ScVSi4, film with its surfaces parallel to the (110) planes, thickness: approx. 8 Å, indexing: ordered cell, substitution: Mg for outermost Sc by DFT-r2SCAN (remark: doubtful: the cells may differ in a second way, such as a distortion that only some of them made, so their differences needn't come from the stated change) → N(E) within ~0.2 eV of EF 0.542 states/eV per atom
CSi7 [P1], neutral C-on-Si antisite (site 7 of 7), under -0.75% of biaxial strain in the (001) plane (on the ordered crystal's own axes), 32-atom cell, C-rich by DFT (LDA) (remark: doubtful: it includes the strain energy of another functional's geometry) → ΔEf 1.98 eV